First-principles data

Formula; Symmetry; System; Functional; Remark; Result; lab value
Sc8AsP5Te2; Immm; -; HSE06 hybrid DFT; -; density of states within about 0.4 eV of the Fermi energy 0.226 states/eV per atom; -
TiCuPd; P6/mmm; on the lattice of TiCuAu; r2SCAN meta-GGA; -; density of states within about 0.4 eV of the Fermi energy 0.967 states/eV per atom; -
W₂Re₃S₆Se₄; Cm; under 8 GPa pressure; HLE17; -; density of states within about 0.4 eV of the Fermi energy 0.347 states/eV per atom; -
Y2Ni8SiGe; Immm; +1% biaxial strain in the (001) plane; DFT (PBEsol); -; "density of states within about 0.4 eV of the Fermi energy 0.650 states/eV per atom; total energy per atom referenced to zero strain 2.468 meV per atom; average in-plane stress (σxx + σyy)/2 (tensile > 0) 2.892 GPa"; -
NbSTe; Cm; -; r2SCAN meta-GGA; -; density of states within about 0.4 eV of the Fermi energy 0.624 states/eV per atom; -
Y₆As₅S; C2/m; biaxially strained by +3% in the (001) plane, cell otherwise fixed; DFT (PBEsol); -; "density of states within about 0.4 eV of the Fermi energy 0.178 states/eV per atom; total energy per atom referenced to zero strain 23.45 meV per atom; average in-plane stress (σxx + σyy)/2 (tensile > 0) 5.279 GPa"; -
FeB-type HfSi; -; -; DFT (PBEsol); -; "density of states within about 0.4 eV of the Fermi energy 0.272 states/eV per atom; G_Hill 101.4 GPa; Hill-averaged Young's modulus 251.1 GPa; VRH Poisson's ratio 0.238; longitudinal sound velocity vl (polycrystalline) 5.356 km s⁻¹; transverse elastic wave velocity in the polycrystal 3.140 km s⁻¹"; -
pyrite-type MnTe₂; Pa3̄; -; r2SCAN meta-GGA; -; "density of states within about 0.4 eV of the Fermi energy 0.383 states/eV per atom; maximum site-projected spin moment 4.402 μ_B"; ordered moment 5 μB (cubic, for Mn, 4.2 K)
Hf7AlC2N2; Pmm2; at 12 GPa; DFT (PBEsol); -; density of states within about 0.4 eV of the Fermi energy 0.472 states/eV per atom; -
Pd₆Au₅Cd intermetallic; P2/m; -; DFT (PBEsol); doubtful: the average over energy may be far from the value at the Fermi level itself, and can even change the other way; density of states within about 0.4 eV of the Fermi energy 0.727 states/eV per atom; -
Hf₂V₂SiGe; Cmmm; -; MS1; -; density of states within about 0.4 eV of the Fermi energy 0.529 states/eV per atom; -
Au6Mn5; Immm; at 4 GPa; r2SCAN meta-GGA; -; "density of states within about 0.4 eV of the Fermi energy 0.402 states/eV per atom; degree of spin polarisation around EF 1.05 %; maximum site-projected spin moment 4.061 μ_B"; -
IrCoNi4Al6; I4mm; -; HSEsol; -; density of states within about 0.4 eV of the Fermi energy 0.302 states/eV per atom; -
Mn3Rh; P-4m2; +3.6% shear strain between [001] and [110]; DFT (PBEsol); -; "density of states within about 0.4 eV of the Fermi energy 1.106 states/eV per atom; maximum site-projected spin moment 2.029 μ_B; total energy per atom referenced to zero strain 7.645 meV per atom; shear stress component 5.723 GPa"; unstrained Mn3Rh (phase not stated): ordered moment 3.6 μB (for Mn, 77 K, neutron diffraction)
Fe₇SnAl₄ intermetallic; P3̄m1; -; HISS; -; "density of states within about 0.4 eV of the Fermi energy 0.218 states/eV per atom; degree of spin polarisation around EF -25.71 %; maximum site-projected spin moment 3.024 μ_B"; -
Hf2Ni12Si7; P-3; -; r2SCAN meta-GGA; -; density of states within about 0.4 eV of the Fermi energy 0.472 states/eV per atom; -
AuBi2F8; C2/m; -; WC; -; density of states within about 0.4 eV of the Fermi energy 0.140 states/eV per atom; -
barium yttrium carbide Ba₅YC₆; C2/m; ε_[010] = +0.75%, uniaxial; r2SCAN meta-GGA; -; density of states within about 0.4 eV of the Fermi energy 1.057 states/eV per atom; -
PdAg3Au3In5; P3m1; -; HSE06 hybrid DFT; -; density of states within about 0.4 eV of the Fermi energy 0.323 states/eV per atom; -
Ti4PtNiAl6; Imm2; +0.5% biaxial strain in the (001) plane; vdW-DF-cx; -; density of states within about 0.4 eV of the Fermi energy 0.713 states/eV per atom; -
Pb3Cd3S2Te4; P4mm; -; r2SCAN meta-GGA; -; density of states within about 0.4 eV of the Fermi energy 0.195 states/eV per atom; -
niobium molybdenum oxide Nb₂MoO₆; P3; -; DFT (PBEsol); -; "density of states within about 0.4 eV of the Fermi energy 0.553 states/eV per atom; energy relative to the P3̄1m ordering with 67% unlike pairs -47.90 meV per atom"; -
SrPtIn intermetallic; Pnma; -; DFT (PBEsol); -; density of states within about 0.4 eV of the Fermi energy 0.512 states/eV per atom; -
TiMo3Se6Te2; Imm2; at 2 GPa; TASK; -; density of states within about 0.4 eV of the Fermi energy 0.389 states/eV per atom; -
In₃TeSeS₂; P1̄; P1̄ site ordering, fraction of unlike pairs = 80%; DFT-LDA; -; density of states within about 0.4 eV of the Fermi energy 0.220 states/eV per atom; -
Ti₂Mn₂Ir₂GaSi; C222; FM configuration; DFT (PBEsol); -; "density of states within about 0.4 eV of the Fermi energy 0.742 states/eV per atom; degree of spin polarisation around EF -36.73 %; maximum site-projected spin moment 0.410 μ_B"; -
Co₂Pt₅Ni₅ intermetallic; C2/m; -; r2SCAN meta-GGA; -; "density of states within about 0.4 eV of the Fermi energy 0.960 states/eV per atom; degree of spin polarisation around EF -62.07 %; maximum site-projected spin moment 2.153 μ_B"; -
Hf₄Pt₄Zn₃Cd intermetallic; P1̄; -; AM05; -; density of states within about 0.4 eV of the Fermi energy 0.415 states/eV per atom; -
Sc4CoRu3C8; I-42m; -; HSE06 hybrid DFT; -; density of states within about 0.4 eV of the Fermi energy 0.331 states/eV per atom; -
niobium manganese selenide Nb₂MnSe₄; C2/m; spin-restricted; r2SCAN meta-GGA; -; density of states within about 0.4 eV of the Fermi energy 0.685 states/eV per atom; -
RhNiCu₂Al₄ intermetallic; Immm; -; r2SCAN meta-GGA; -; "density of states within about 0.4 eV of the Fermi energy 0.288 states/eV per atom; total energy with respect to the Amm2-ordered phase 3.601 meV per atom"; -
Fe₅Sn₇ intermetallic; I4mm; -; MS-PBEl; -; "density of states within about 0.4 eV of the Fermi energy 0.592 states/eV per atom; degree of spin polarisation around EF -16.66 %; maximum site-projected spin moment 2.472 μ_B"; -